Computed values

W3MoO12 (I4mm) by HSE06 → energy at which optical absorption first reaches 10 per micrometre 2.658 eV, R(589 nm) 17.84 %, optical constant n at 589 nm 2.462, optical constant n at 193 nm 2.086, k (193 nm) 1.351
rhombohedral Ir-Pt-Ni-Al compound IrPtNi2Al4 (R-3m) by r²SCAN → elastic constant C33 340.6 GPa, elastic constant C44 53.61 GPa, Poisson's ratio νH in the Hill approximation 0.360, polycrystalline P-wave velocity 5.338 km/s, transverse acoustic velocity vT in polycrystalline form 2.494 km/s, Debye temperature from elastic wave velocities 355.7 K
orthorhombic Ti-V-W compound TiV2W (Immm) by r²SCAN → calculated band gap 0.0 eV
tetragonal Ta-Nb-Pt compound TaNbPt (P4/nmm) by SevenNet-l3i5 (machine-learned potential) → lowest Γ-point phonon frequency excluding acoustic modes (imaginary reported as negative) 65.62 1/cm
BaCuF6 (R-3m) by HSE06 → highest spin magnetic moment among all atomic sites 0.588 μ_B
hexagonal Mg-Ga compound Mg7Ga (P-6m2), lattice fixed to that of Mg7Sn by HSE06 (remark: doubtful) → N(E) within ~0.2 eV of EF 0.309 states/eV per atom
trigonal Ti-Ru compound Ti2Ru (P-3m1) by PBEsol → magnetic moment per atom 0.2 μ_B/atom
monoclinic mercury lead manganese telluride (HgPbMn2Te4) (C2/m) by PBEsol → N(E) within ~0.2 eV of EF 0.393 states/eV per atom, spin polarization ratio near the Fermi energy 50.11 %, highest spin magnetic moment among all atomic sites 3.684 μ_B
monoclinic Ti4N3SO (Cm), (001)-plane biaxial strain: +1.6%, cell clamped out of plane by r²SCAN → N(E) within ~0.2 eV of EF 0.416 states/eV per atom, E(ε) − E(0) 7.181 meV atom⁻¹, average in-plane normal stress (+ tensile, − compressive) 6.199 GPa
triclinic S (sulfur) (P-1) by PBEsol+D3 → hole effective mass mh* harmonically averaged over directions 2.570 m0
trigonal hafnium ruthenium chloride (HfRuCl6) (P-31m) by r2SCAN+rVV10 (remark: doubtful: two programs disagree under rev-vdW-DF2) → length of lattice vector a 6.166 Å
cubic Ta-Mn-Co-Al compound TaMnCoAl (F-43m), (110)-plane biaxial strain: +2.4%, cell clamped out of plane by HSE06 → average nearest-neighbor distance ⟨dNN⟩ 2.566 Å, minimum first-shell distance around Al 2.564 Å, longest center-to-vertex distance in the Al coordination polyhedron 2.612 Å